Calculated properties

Task: estimate the r2SCAN+rVV10 result for F/AlN(10-10) with 19.4 F atoms nm⁻² adsorbed on the originally clean surface (0.93 nm² cell) (remark: a rebuilt layer, which a real surface needn't reach; from a provisional projection).
Answer: mean F-Al ICOHP (added F bonded to 2 Al) -5.02 eV and mean F-Al bond order ICOBI (added F bonded to 2 Al) 0.37

Task: estimate the r2SCAN+rVV10 result for initially clean Al(100) after adsorption of 0.8 F atoms per nm² (1.27 nm² cell) (remark: from a provisional projection).
Answer: mean F-Al ICOHP (added F bonded to 2 Al) -4.26 eV and mean F-Al bond order ICOBI (added F bonded to 2 Al) 0.34